First-principles data

Co3Ni4 (space group R3), +4.5% shear strain between [1-100] and [0001]; GGA-PBEsol; density of states within about 0.2 eV of the Fermi level 1.133 states/eV per atom; spin polarisation near the Fermi level -71.36 %; largest spin moment on one atom 1.635 μB; energy relative to the unstrained cell 7.022 meV/atom; shear stress 4.807 GPa
C4H10N4O2 (space group P21/c); rVV10 (remark: doubtful); hole mass (harmonic mean over directions) 4.647 m_e
CrIr3 intermetallic (space group Pm-3m), -0.75% uniaxial strain along [111]; TPSS; net moment 0.30 μB per atom
Zr4CoNi intermetallic (space group I422); PET-OMat-S (machine-learned potential); volume 18.4 Å³ per atom
V3Ag intermetallic (space group Pm-3m), at 2.5 GPa; LDA (VWN); calculated band gap 0.00 eV
TlPbGeO3F (space group P-6m2); SevenNet-l3i5 (machine-learned potential); energy of formation -1.32 eV per atom
C4O2Se4 (space group P21/c), +0.75% biaxial strain in the (010) plane; rVV10 (remark: doubtful); hole mass (harmonic mean over directions) 2.519 m_e
V3B2 (space group P4/mbm), -1.6% biaxial strain in the (001) plane; SCAN; calculated band gap 0.00 eV [experimental value: unstrained V3B2 (P4/mbm): band gap 0 eV (metallic, no gap)]